DFT results

hexagonal RhTi3Te5 (P6_3mc, No. 186) / r2SCAN+rVV10 / net magnetic moment μ: 0.0 μB/atom
trigonal Dy2O2Se (P-3m1, No. 164) / r2SCAN (remark: 4f moments left out) / net magnetic moment μ: 0.0 μB/atom
orthorhombic ScGe2 (Cmcm, No. 63) / r2SCAN / net magnetic moment μ: 0.0 μB/atom
orthorhombic MgSc2Se4 (Cmcm, No. 63) / r2SCAN / net magnetic moment μ: 0.0 μB/atom
GaN (P6cc) / HSE06 / net magnetic moment μ: 0.0 μB/atom
orthorhombic Bi3Sb2Br15 (Cmc2_1, No. 36) / r2SCAN+rVV10 / net magnetic moment μ: 0.0 μB/atom
orthorhombic Mg7Sc14Zr2Te28Se4 (Cmm2, No. 35) / r2SCAN+rVV10 / net magnetic moment μ: 0.0 μB/atom
tetragonal AgCuHgGeS4 (I-4, No. 82) / HSE06 / net magnetic moment μ: 0.0 μB/atom
tetragonal Hg3BeSe4 (I-42m, No. 121) / r2SCAN+rVV10 / net magnetic moment μ: 0.0 μB/atom
monoclinic KHf4Nb2N9 (C2, No. 5) / revTPSS / net magnetic moment μ: 0.0 μB/atom
tetragonal BaAgZnAlTe4 (I-4, No. 82) / r2SCAN+rVV10 / net magnetic moment μ: 0.0 μB/atom
triclinic Mg5Cd3InSe9 (P1, No. 1) / HSEsol / net magnetic moment μ: 0.0 μB/atom
orthorhombic Eu4MgC3P2 (Pnma, No. 62) / r2SCAN / net magnetic moment μ: 2.8 μB/atom
Ge2S3F (R3) / r2SCAN+rVV10 / net magnetic moment μ: 0.0 μB/atom
monoclinic Ga8SnO12F4 (C2/m, No. 12) / rev-vdW-DF2 / net magnetic moment μ: 0.0 μB/atom
rhombohedral Pb2CrTaO6 (R-3, No. 148) / r2SCAN / net magnetic moment μ: 0.0 μB/atom